DFT results

When SrAu2GeSe2S2 (C2) is calculated with r2SCAN+rVV10, the DOS effective mass md* of the conduction band is 0.31 m_0, the effective density of states in the conduction band at 300 K is 4.4e+18 per cm³, the energy separation to the next conduction band is 1.46 eV, the hole effective mass is 0.55 m_0, the valence band DOS mass is 0.72 m_0 and the valence band effective density of states Nv at 300 K is 1.5e+19 per cm³.
When Sr2CaPbSe4 (P2/m) is calculated with r2SCAN+rVV10, the DOS effective mass md* of the conduction band is 0.64 m_0, the effective density of states in the conduction band at 300 K is 1.3e+19 per cm³, the energy separation to the next conduction band is 0.02 eV, the hole effective mass is 0.84 m_0, the valence band DOS mass is 0.95 m_0 and the valence band effective density of states Nv at 300 K is 2.3e+19 per cm³.
We ran DFT-r2SCAN on Tl2ZrF6 (P42/mnm) and found that its DOS effective mass md* of the conduction band is 2.3 m_0, its effective density of states in the conduction band at 300 K is 9e+19 per cm³, its energy separation to the next conduction band is 0.00 eV, its hole effective mass is 1.5 m_0, its valence band DOS mass is 1.5 m_0 and its valence band effective density of states Nv at 300 K is 4.5e+19 per cm³.
When Ra2GdNbO6 (Fm-3m) is calculated with DFT-r2SCAN, the DOS effective mass md* of the conduction band is 1.8 m_0, the effective density of states in the conduction band at 300 K is 6.2e+19 per cm³, the energy difference from the first conduction band to the next with the same spin is 0.00 eV, the absolute energy difference between the majority- and minority-spin conduction band edges is 0.15 eV, the hole effective mass is 1.4 m_0 and the valence band DOS mass is 3.4 m_0.
When LiAgF4 (C2/m) is calculated with DFT-r2SCAN, the DOS effective mass md* of the conduction band is 3.5 m_0, the effective density of states in the conduction band at 300 K is 1.6e+20 per cm³, the hole effective mass is 3.0 m_0, the valence band DOS mass is 7.1 m_0, the valence band effective density of states Nv at 300 K is 4.8e+20 per cm³ and the energy separation between the two highest valence bands is 0.42 eV.
We ran DFT-r2SCAN on Na4PmTb3S8 (R-3m) and found that its DOS effective mass md* of the conduction band is 1.2 m_0, its effective density of states in the conduction band at 300 K is 3.1e+19 per cm³, its energy separation to the next conduction band is 0.00 eV, its hole effective mass is 1.2 m_0, its valence band DOS mass is 2.5 m_0 and its valence band effective density of states Nv at 300 K is 1e+20 per cm³.
When Tl4OF2 (I-42m) is calculated with r2SCAN+rVV10, the DOS effective mass md* of the conduction band is 0.50 m_0, the effective density of states in the conduction band at 300 K is 8.8e+18 per cm³, the energy separation to the next conduction band is 0.14 eV, the hole effective mass is 1.1 m_0, the valence band DOS mass is 5.7 m_0 and the valence band effective density of states Nv at 300 K is 3.4e+20 per cm³.
When Hg3GeTe2F6 (C2/m) is calculated with r2SCAN+rVV10, the DOS effective mass md* of the conduction band is 0.70 m_0, the effective density of states in the conduction band at 300 K is 1.5e+19 per cm³, the energy separation to the next conduction band is 0.79 eV, the hole effective mass is 1.2 m_0, the valence band DOS mass is 1.3 m_0 and the valence band effective density of states Nv at 300 K is 3.8e+19 per cm³.
We ran r2SCAN+rVV10 on Rb2YNpS4 (P2/m) and found that its DOS effective mass md* of the conduction band is 1.3 m_0, its effective density of states in the conduction band at 300 K is 3.6e+19 per cm³, its energy difference from the first conduction band to the next with the same spin is 0.00 eV, its hole effective mass is 8.0 m_0, its valence band DOS mass is 9.2 m_0 and its valence band effective density of states Nv at 300 K is 7e+20 per cm³.
When Sr5Al10Si14O48 (P1) is calculated with DFT-r2SCAN, the DOS effective mass md* of the conduction band is 0.55 m_0, the effective density of states in the conduction band at 300 K is 1e+19 per cm³, the energy separation to the next conduction band is 0.29 eV, the valence band DOS mass is 14 m_0, the valence band effective density of states Nv at 300 K is 1.3e+21 per cm³ and the energy separation between the two highest valence bands is 0.13 eV.
When NaAg2Cl5 (Cmcm) is calculated with r2SCAN+rVV10, the DOS effective mass md* of the conduction band is 6.4 m_0, the effective density of states in the conduction band at 300 K is 4e+20 per cm³, the energy difference from the first conduction band to the next with the same spin is 0.00 eV, the hole effective mass is 1.8 m_0, the valence band DOS mass is 4.2 m_0 and the valence band effective density of states Nv at 300 K is 2.2e+20 per cm³.
When K2(HCO3)F·H2O (P21/m) is calculated with DFT-r2SCAN, the DOS effective mass md* of the conduction band is 0.61 m_0, the effective density of states in the conduction band at 300 K is 1.2e+19 per cm³, the energy separation to the next conduction band is 1.05 eV, the hole effective mass is 15 m_0, the valence band DOS mass is 24 m_0 and the valence band effective density of states Nv at 300 K is 2.9e+21 per cm³.
When In2Ti2O7 (C2/m) is calculated with DFT-r2SCAN, the DOS effective mass md* of the conduction band is 2.7 m_0, the effective density of states in the conduction band at 300 K is 1.1e+20 per cm³, the energy separation to the next conduction band is 0.34 eV, the hole effective mass is 2.5 m_0, the valence band DOS mass is 6.5 m_0 and the valence band effective density of states Nv at 300 K is 4.2e+20 per cm³.
When NH4BeF3 (P21/c) is calculated with r2SCAN+rVV10, the DOS effective mass md* of the conduction band is 0.61 m_0, the effective density of states in the conduction band at 300 K is 1.2e+19 per cm³, the energy separation to the next conduction band is 0.87 eV, the hole effective mass is 13 m_0, the valence band DOS mass is 17 m_0 and the valence band effective density of states Nv at 300 K is 1.7e+21 per cm³.
We ran DFT-r2SCAN on delafossite copper scandium oxide (R-3m) and found that its DOS effective mass md* of the conduction band is 1.9 m_0, its effective density of states in the conduction band at 300 K is 6.8e+19 per cm³, its energy separation to the next conduction band is 1.40 eV, its hole effective mass is 2.2 m_0, its valence band DOS mass is 13 m_0 and its valence band effective density of states Nv at 300 K is 1.2e+21 per cm³.
When CsSm2CuS4 (Cmcm) is calculated with r2SCAN+rVV10, the DOS effective mass md* of the conduction band is 0.80 m_0, the effective density of states in the conduction band at 300 K is 1.8e+19 per cm³, the energy separation to the next conduction band is 0.01 eV, the hole effective mass is 2.3 m_0, the valence band DOS mass is 4.3 m_0 and the valence band effective density of states Nv at 300 K is 2.2e+20 per cm³.